First-principles data

Crystal; Case; Functional; Remark; Result
initially bare Rh(100), after adsorbing 7.0 Br per nm²; 1.15 nm² cell; r²SCAN+rVV10; "its electronic state is in doubt; r2SCAN+rVV10's magnetism here may be an artefact; this method missed its lab check on level shifts"; "WF 4.45 eV; change in work function from the unmodified surface -0.76 eV"
wurtzite-structure GaN containing 2.08 at.% lithium and 4.17 at.% hafnium relative to total cations; no applied stress, one SQS realization with cell contents Ga45Hf2LiN48; HSE06 on r²SCAN+rVV10 geometries; this method missed its lab check; calculated bandgap energy (counting any defect levels) 2.81 eV